Computed values

Ca2CdZnSe4 (space group I-42m) by HSE06 hybrid DFT (remark: doubtful: it includes the strain energy of another functional's geometry) → energy of formation -1.32 eV/atom
Fe5PtPdNi3 (space group Amm2, no. 38) by PET-OMat-S (machine-learned potential) → energy of formation -0.09 eV/atom
Co2NiIr2Al5 (space group P1, no. 1), P1-ordered by PBEsol+DMFT → largest lasting moment of a d shell in the paramagnet 0.283 μB, largest instantaneous moment of a d shell 1.350 μB, mass enhancement of the quasiparticles 1.333
IrPt4Ag3 (space group P3m1, no. 156), biaxially strained by +1.5% in the (0001) plane by PET-OMat-S (machine-learned potential) → energy relative to the unstrained cell 6.674 meV/atom, mean in-plane stress, positive in tension 4.166 GPa
Pt2Ni3Pb4 (space group P3m1) by DFT-LDA → density of states within about 0.2 eV of the Fermi level 0.546 states/eV per atom
Cu5Al2 (space group I4/mmm, no. 139), at a pressure of 2.5 GPa by DFT (PBEsol) → density of states within about 0.2 eV of the Fermi level 0.260 states/eV per atom
VCo3B2 (space group P6/mmm, no. 191) by DFT-LDA → density of states within about 0.2 eV of the Fermi level 0.813 states/eV per atom
Mn2NiO8 (space group P-3, no. 147), spin spiral with a rotation angle of 120° by LDA+U → largest spin moment on one atom 1.525 μB, energy relative to the parallel start 4.694 meV per Ni atom